crystal  symmetry  case  theory  remark  γ_surf [J/m2]  expt.
(110)-oriented cubic CdSe surface  #216  6.5 Å slab  DFT (PBEsol)  -  0.37  -
Mg3Li2Au  P-3m1  (10-10) surface, 16.1 Å film  DFT (PBE)  doubtful: it includes the strain energy of another functional's geometry  0.97  -
(11-20)-oriented Mg1 S1 Se4 Zn4 surface  #160  4.0 Å slab  DFT (PBEsol)  -  0.34  -
(110)-oriented Mg1 O2 Zn1 surface  #123  8.5 Å slab  DFT-LDA  doubtful: it includes the strain energy of another functional's geometry  1.07  -
(111)-oriented bcc Au surface  -  3.7 Å slab  WC  doubtful: it includes the strain energy of another functional's geometry  1.31  Au (Fm-3m): mean surface energy 1.35 J/m² (solid-vapor)
(010)-oriented As1 Li1 Se2 surface  #9  10.8 Å slab  DFT (PBEsol)  -  0.18  -
(001)-oriented P1 V1 Zr1 surface  #62  15.6 Å slab  PET-MAD-S 1.6 (machine-learned potential)  -  2.44  -
(001)-oriented eta-AuSn4 surface  #68  6.7 Å slab  DFT (PBEsol)  doubtful: it includes the strain energy of another functional's geometry  0.61  -